Simulation summary

Q: What does transition-state theory on ωB97M-V//r2SCAN+rVV10 give for the reaction acetone → acetone* (bound by its C and its O) on amorphous Al2O3 with 7.2 OH per nm² (1.11 nm² cell, gas at 10 Pa) (remark: r2SCAN+rVV10 missed its lab check on sticking probabilities; a lower path may exist; includes a surface proton's move; one patch of a glass that a learned potential made; the product can fall back, so it assumes a further step that takes 1 s; the slab has a lower form)?
A: The log10 of the net rate per site in s⁻¹, ignoring competing reactions (150 °C) is -7.1, the log10 of the net rate per site in s⁻¹, ignoring competing reactions (250 °C) is -8.7, the log10 of the net rate per site in s⁻¹, ignoring competing reactions (350 °C) is -9.7 and the log10 of the net rate per site in s⁻¹, ignoring competing reactions (450 °C) is -10.5.

Task: estimate the r2SCAN with semicore states result for an O atom (bonded to 3 Ga at 1.83 to 1.90 Å) in amorphous ternary oxide containing gallium and zinc in a mole ratio of 2 to 1 (quenched, defect-free, sample ID 1) (remark: such values missed their lab check; a learned potential made the glass).
Answer: quadrupole coupling C_Q of ¹⁷O 6.13 MHz

Task: estimate the r2SCAN+rVV10 result for a C atom (bonded to O and 2 C, and to Si of the surface) of intact adsorbed acetone on pristine NiSi(010) in the Pnma setting with b as the smallest lattice parameter (surface coverage 0.89 nm⁻²) (remark: the thin slab distorts; the surface is metastable, as it has a lower form).
Answer: bond length C-O 1.45 Å, bond length C-C 1.52 Å, bond length C-Si (to the surface) 2.00 Å and height above the adsorbate-free surface's top heavy atom 1.8 Å

Q: What does r2SCAN + Landauer transport give for the hcp Re(0001) / bcc W(110) junction (listed from the bottom up, matched at 15:14 surface cells, strained by up to 0.7%, each crystal's close-packed rows turned from the last one's by 11°) (remark: this method missed its lab check; an idealized interface; may not be converged)?
A: The specific resistance is 1.21 fΩ m², the mean electron reflection probability (incident from the lower Re) is 69.3 %, the mean electron reflection probability (incident from the upper W) is 42.6 % and the Landauer conductance per area is 0.4640 ×10¹⁵ S/m².

Q: What does ωB97X-D3(BJ) give for gaseous Si(vinyl)⁺ (singlet, cation of: vinylsilicon)?
A: The zero-point energy is 1.120 eV, the lowest harmonic wavenumber is 294 cm-1 and the highest harmonic wavenumber is 3279 cm-1.

Task: estimate the a collision-limit estimate on PBE0-D3(BJ) result for the gas-phase reaction SnMe3(NH2) → SnMe2(NH2) + Me (remark: not checked against measurements).
Answer: log10 of an upper bound on the high-pressure rate constant in s⁻¹ (200 °C) -11.9, log10 of an upper bound on the high-pressure rate constant in s⁻¹ (300 °C) -6.7 and log10 of an upper bound on the high-pressure rate constant in s⁻¹ (400 °C) -3.0

Q: What does r²SCAN give for In_i in amorphous Al2O3 (charge q = +1, average of all cells) (remark: not checked against measurements; a learned potential made the glass; a lower path may be missing)?
A: The barrier to migrate 10 Å from its lowest site is 4.16 eV.

Q: What does r2SCAN on HSE06 geometries give for the Ta(i) defect in beta-trisilicon tetranitride (charge +2, spin 3/2, about S6 symmetry, nucleus: Si with 4 N at 1.72 to 1.74 Å, 4.55 Å from the atom with the most spin, mean of 6 alike)?
A: The net spin on the atom (in its Voronoi cell) is 0.003 electrons.

Task: estimate the HSE06 on r2SCAN geometries result for a Ga atom (with a share of the trapped electrons; neighbours O at 1.86, 1.92 and 1.95 Å; nearest metal Zn at 2.41 Å; 3.28 Å from the defect) at interstitial H (charge -1; as a hydroxyl; nearest metals Zn at 2.3 Å, Zn at 2.3 Å, Ga at 2.5 Å, Ga at 2.8 Å and In at 3.0 Å) in a-In–Ga–Zn–O with cation ratio In:Ga:Zn = 1:1:2 (remark: such values missed their lab check; a learned potential made the glass; metals trap two of the electrons, and in HSE06 such forms are almost never as stable as charge +1).
Answer: quadrupole coupling C_Q of ⁷¹Ga -23.3 MHz and field-gradient asymmetry η 0.38

Task: estimate the CCSD(T)//ωB97X-D3(BJ) result for SbCl2⁻ formation by electron attachment to gas-phase SbCl2I with loss of a neutral iodine atom (remark: not checked against measurements; a ground state's spin is unsure).
Answer: thermochemical threshold energy at 0 K 0.21 eV

Task: estimate the harmonic transition-state theory on RPBE//rev-vdW-DF2 result for the reaction SiI2* → SiI* + I* on Ni-terminated δ-Ni2Si(100) (axes b < a < c) (remark: the saddle has no imaginary mode on a rigid slab).
Answer: log10 of the reaction probability per collision from the gas (300 °C) 0.0

Q: What does PBE0-D3(BJ)//ωB97X-D3(BJ) give for the gas-phase ion-pair formation e⁻ + Mo(NtBu)2F2 → Mo(NtBu)F2⁻ + NtBu⁺ (rearranged) + e⁻ (remark: not checked against measurements)?
A: The thermochemical threshold energy at 0 K is 9.26 eV.

Q: What does r2SCAN+rVV10 give for one O2 molecule on free-standing monolayer 1H-WS2 with two S vacancies, one in each face and as close as they can be (remark: r2SCAN+rVV10 missed its lab check on the few such cases measured; the molecule can also react with the sheet)?
A: The adsorption energy (in its physisorption well, negative if bound) is -0.168 eV.

Q: What does HSE give for polar orthorhombic (Pca21) Hf0.5Zr0.5O2 with Sc on 3.12% of the cation sites and Ta on 3.12% of the cation sites (stress-free, one quasi-random Hf15Zr15ScTaO64 cell, single domain, axis 1 the long one and 3 along the polarization as counted from fluorite) (remark: not checked against measurements)?
A: The piezoelectric constant d33 is -1.6 pm/V, the piezoelectric constant d31 is -4.6 pm/V, the piezoelectric constant d32 is -1.9 pm/V, the piezoelectric constant d15 is -4.0 pm/V, the piezoelectric constant d24 is 6.2 pm/V and the piezoelectric constant d33,f of a clamped film (along c) is -3.37 pm/V.

Task: estimate the r2SCAN+rVV10 result for polar orthorhombic (Pca21) HfO2 with Ba on 3.12% of the cation sites and compensating vacancies on 1.56% of the O sites ((001) film, biaxial strain ε = +3%, one quasi-random cation arrangement in a Hf31BaO63 cell) (remark: not checked against measurements).
Answer: lattice constant a 5.410 Å, lattice constant b 5.170 Å and lattice constant c 4.997 Å

Q: What does optB88-vdW//rev-vdW-DF2 give for silicon adlayer on silicon-terminated NbSi2(10-12) (in-plane cell area 1.53 nm²) (remark: not checked against measurements; at best metastable in rev-vdW-DF2)?
A: The mean formation energy per adsorbate (15.6 per nm², against SiH4(g) and H2(g)) is 0.01 eV.